Computed values

We ran r2SCAN+rVV10 on the band of the bend of OH bonded to Si (the 2nd highest in wavenumber of 6 such; one mode per cell) at the reacting site before the step Si-O-H* + HfCl4 → Si-O-HfCl3* + HCl (earlier: SiCl4 binds at O-H and loses Cl as HCl, then H2O replaces the grafted group's Cl with OH, releasing HCl (three times)) on α-cristobalite SiO2(101) with 4.9 single silanols per nm² (1.6 nm² cell) (remark: such values missed their lab check in r2SCAN+rVV10) and found that its harmonic wavenumber is 1085 cm-1 and its harmonic wavenumber ν̃ of the deuterated analogue (D instead of H) is 799 cm-1.